rhombohedral BiBaO3 was studied in r²SCAN (remark: doubtful: the cell's symmetry or starting geometry may have kept it from a lower structure), where its calculated band gap equals 0.37 eV.
Measurements on unstrained Zn3Au (primitive cubic, Pm-3n) find a band gap of 0 eV (a metal, no gap). hexagonal Zn3Au (space group P6_3/mmc, hexagonal) (cell parameters taken from PdZn3) was studied in HSE12s, where its calculated band gap equals 0.00 eV.
Within HSE, monoclinic RbAsCl4 (space group C2, monoclinic) is found to have a calculated band gap of 4.11 eV.
monoclinic Au3Pt (space group C2/m, monoclinic) ((001) biaxial strain, ε = +2.4%) was studied in GGA-PBEsol, where its calculated band gap equals 0.00 eV.
rhombohedral Zn3PbTe4 (space group R3m, rhombohedral) (cell parameters taken from HgZn3Te4) was studied in HSE, where its calculated band gap equals 1.31 eV.
trigonal SnTl2STe2 (space group P3m1, trigonal) was studied in LDA, where its calculated band gap equals 0.00 eV.
Within r²SCAN, MnFe2Si (space group Fm-3m) (+1.5% uniaxial strain along [001], other dimensions held) is found to have a calculated band gap of 0.00 eV.
Within LDA, tetragonal Zn4Ag3Pd (space group P4/mmm, tetragonal) is found to have a calculated band gap of 0.00 eV.
Within HSE, monoclinic BaAuNaTe2 (space group P2/c, monoclinic) is found to have a calculated band gap of 2.52 eV.
Within DD-r2SCANH, monoclinic Sn2SrBaTe4 (space group P2/m, monoclinic) is found to have a calculated band gap of 1.85 eV.
tetragonal IrLiRb2Cl6 (space group I4/m, tetragonal) was studied in HSE12s (remark: doubtful), where its calculated band gap equals 3.33 eV.
rhombohedral Zn4CdSeTe4 (space group R3m, rhombohedral) ((10-10) biaxial strain, ε = +1.2%) was studied in r2SCAN+D4, where its calculated band gap equals 0.73 eV.
Within PBEsol+SOC, tetragonal VZrTi2Ge2 (space group P-4m2, tetragonal) ((001) biaxial strain, ε = -1%) is found to have a calculated band gap of 0.00 eV.
Within PBE0, BeHg4Se5 (space group I-4) (+2% biaxial strain in the (001) plane, other dimensions held) is found to have a calculated band gap of 1.07 eV.
Within HSE, trigonal Al5GaN4P2 (space group P3m1, trigonal) is found to have a calculated band gap of 0.00 eV.
Within HSE, cubic Li3PS4 (space group P-43m, cubic) is found to have a calculated band gap of 4.30 eV.
Within PBE0, triclinic NiSe6I2 (space group P-1, triclinic) is found to have a calculated band gap of 2.27 eV.
orthorhombic Ga3P2As (space group Imm2, orthorhombic) (cell parameters taken from Al3P2As) was studied in HSE, where its calculated band gap equals 2.17 eV.
tetragonal Cs2GeF2Cl4 (space group I4/mmm, tetragonal) ((001) biaxial strain, ε = +1%) was studied in DD-PBE0, where its calculated band gap equals 6.85 eV.
Within HSE, tetragonal In2Cu2AuPdZr2 (space group P-4m2, tetragonal) (cell parameters taken from Zr2PdNiCu2In2) is found to have a calculated band gap of 0.00 eV.
tetragonal NiFe5 (space group P4/mmm, tetragonal) ([001] axis strained uniaxially by -3%) was studied in HSE (remark: not the ground state), where its calculated band gap equals 0.00 eV.
Within r²SCAN, tetragonal La4N3 (space group I4/mmm, tetragonal) is found to have a calculated band gap of 0.00 eV.
Within HSE, ZrMoZn4 (space group F-43m) (+1% biaxial strain in the (111) plane, other dimensions held) is found to have a calculated band gap of 0.00 eV.
rhombohedral Sn2Pb2SeTe3 (space group R3m, rhombohedral) was studied in HSE, where its calculated band gap equals 0.67 eV.
TiAg2 (space group P4/nmm) was studied in HISS, where its calculated band gap equals 0.00 eV.
tetragonal Au3PdTi2 (space group P4mm, tetragonal) (cell parameters taken from Zr2PdAu3) was studied in r2SCAN+SOC, where its calculated band gap equals 0.00 eV.
Within r2SCAN+rVV10, monoclinic W4Te5Se3 (space group Cm, monoclinic) is found to have a calculated band gap of 1.00 eV.
trigonal Sn3Hf2S4Se6 (space group P3m1, trigonal) was studied in rev-vdW-DF2, where its calculated band gap equals 0.47 eV.
monoclinic CaClI (space group C2/m, monoclinic) was studied in r2SCAN+rVV10, where its calculated band gap equals 4.62 eV.
orthorhombic Be4Te3Se (space group Amm2, orthorhombic) (+3% (010) biaxial strain, out-of-plane dimension fixed) was studied in HSE, where its calculated band gap equals 2.56 eV.
LuZr4 (space group I4/m) (on the lattice of ScZr4) was studied in HSEsol, where its calculated band gap equals 0.00 eV.
Within r²SCAN, tetragonal Ni5GeAs (space group P4/mmm, tetragonal) is found to have a calculated band gap of 0.00 eV.